Relaxed structures from a DFT study of F on C's site next to a vacancy of C in SiC (P63mc)

They can include metastable forms and reference structures, such as a clean host or a free molecule. Learned potentials proposed many of the starting structures, and made any amorphous part.

A periodic cell (C78FSi80, charge -1), relaxed in HSE06:
159
Lattice="-6.1558 10.6622 0 7.6948 -2.6655 -10.0772 -12.3116 -5.3311 0" pbc="T T T"
Si -4.638 -7.857 -10.074
Si -6.146 -5.352 -10.061
Si -7.693 -2.666 -10.076
Si -4.594 -2.69 -10.061
Si -9.239 0.032 -10.059
Si 0.011 5.368 -10.068
Si -2.916 -5.472 -10.046
C -6.154 -5.44 -8.209
C -7.683 -2.681 -8.188
C -1.564 -2.667 -8.186
C 1.497 -2.664 -8.196
C 4.524 -2.679 -8.196
C -4.656 -2.59 -8.179
C -6.163 0.008 -8.196
C -3.078 0.014 -8.189
C -0.003 0.014 -8.198
C 3.058 0.005 -8.196
C -9.243 0.051 -8.172
C -7.625 2.599 -8.227
C -4.593 2.663 -8.199
C -1.523 2.687 -8.195
C 1.543 2.692 -8.19
C -6.116 5.339 -8.22
C -3.076 5.327 -8.195
C 0.012 5.382 -8.179
F -3.507 -4.81 -7.782
Si -10.933 3.605 -7.775
Si -7.676 4.385 -7.772
Si -6.132 -3.633 -7.568
Si -0.021 -3.561 -7.561
Si -7.699 -0.88 -7.558
Si -1.535 -0.864 -7.562
Si 1.53 -0.887 -7.568
Si 4.601 -0.907 -7.581
Si -4.649 -0.843 -7.559
Si -6.128 1.769 -7.569
Si -3.059 1.794 -7.563
Si 0.01 1.796 -7.564
Si 3.078 1.78 -7.568
Si -4.607 4.436 -7.568
Si -1.527 4.468 -7.556
Si -3.126 7.103 -7.565
Si -9.208 1.878 -7.478
Si 1.543 4.482 -7.55
Si -0.081 7.165 -7.485
Si -3.138 -3.284 -7.433
C -7.725 4.451 -5.79
C -7.704 -6.248 -5.683
C -9.229 -3.564 -5.673
C -6.137 -3.591 -5.673
C -10.771 -0.887 -5.654
C -7.685 -0.908 -5.664
C -4.628 -0.878 -5.665
C -1.541 -0.881 -5.67
C 1.533 -0.891 -5.675
C -6.149 1.782 -5.673
C -3.072 1.782 -5.665
C 0.005 1.782 -5.67
C -10.777 4.33 -5.737
C -4.625 4.442 -5.674
C -1.546 4.438 -5.661
C -6.171 7.113 -5.669
C -3.1 7.102 -5.664
C -3.08 -3.502 -5.607
C -12.349 1.731 -5.591
C -9.198 1.742 -5.597
Si -6.128 -5.398 -5.101
Si -7.678 -2.692 -5.056
Si 0.001 0.005 -5.051
Si 3.088 -0.017 -5.061
Si -7.692 2.68 -5.062
Si -9.272 5.292 -5.131
Si -6.185 5.325 -5.087
Si -10.763 -2.665 -5.046
Si -4.637 -2.655 -5.02
Si -1.531 -2.647 -5.008
Si -9.217 -0.018 -5.025
Si -6.164 0.008 -5.042
Si -3.086 0.004 -5.048
Si -10.773 2.624 -5.019
Si -4.616 2.669 -5.045
Si -1.532 2.67 -5.037
Si -3.088 5.33 -5.041
Si -0.009 5.304 -5.006
Si -4.63 7.997 -5.04
Si -1.555 7.979 -5.025
C -9.217 -5.351 -3.18
C -10.755 -2.676 -3.16
C -7.68 -2.68 -3.165
C -6.159 0.004 -3.154
C -3.088 -0.002 -3.169
C -0.003 0.007 -3.172
C -7.684 2.682 -3.161
C -4.612 2.67 -3.156
C -12.298 5.306 -3.183
C -9.234 5.327 -3.2
C -6.166 5.332 -3.179
C -3.082 5.332 -3.151
C -4.621 -2.663 -3.145
C -12.305 -0.033 -3.113
C -9.228 -0.015 -3.14
C -10.768 2.641 -3.129
C -13.853 2.651 -3.14
C -1.524 2.674 -3.148
C -7.684 8.012 -3.13
C -4.627 8.004 -3.149
Si -10.752 -4.46 -2.562
Si -7.678 -4.462 -2.545
Si -12.278 -1.809 -2.47
Si -9.217 -1.791 -2.526
Si -6.154 -1.775 -2.525
Si -3.079 -1.772 -2.519
Si -13.846 0.873 -2.511
Si -10.767 0.871 -2.506
Si -7.697 0.896 -2.528
Si -4.619 0.893 -2.525
Si -1.552 0.894 -2.547
Si -15.387 3.541 -2.526
Si -12.306 3.54 -2.525
Si -9.233 3.558 -2.535
Si -6.152 3.564 -2.527
Si -3.07 3.556 -2.518
Si -10.77 6.207 -2.546
Si -7.701 6.222 -2.537
Si -4.624 6.225 -2.525
Si -6.152 8.913 -2.493
C -10.727 -4.497 -0.71
C -1.585 0.909 -0.691
C -9.187 -1.776 -0.641
C -6.134 -1.77 -0.639
C -13.834 0.863 -0.619
C -10.765 0.882 -0.614
C -7.699 0.897 -0.627
C -4.627 0.897 -0.632
C -15.376 3.524 -0.641
C -12.307 3.546 -0.628
C -9.228 3.565 -0.633
C -6.15 3.569 -0.63
C -3.066 3.563 -0.63
C -13.836 6.21 -0.643
C -10.765 6.218 -0.643
C -7.689 6.242 -0.632
C -4.619 6.24 -0.623
C -9.232 8.893 -0.629
C -6.153 8.948 -0.581
C -12.229 -1.839 -0.538
Si -7.657 -2.665 -0.024
Si -9.234 -0.008 -0.009
Si -6.161 0.005 -0.007
Si -3.089 0.006 -0.005
Si -13.842 2.648 -0.006
Si -10.766 2.667 -0.006
Si -7.69 2.677 -0.011
Si -4.61 2.675 -0.006
Si -15.372 5.288 -0.027
Si -12.3 5.325 -0.012
Si -9.224 5.345 -0.01
Si -6.153 5.349 -0.003
Si -10.762 7.997 -0.01
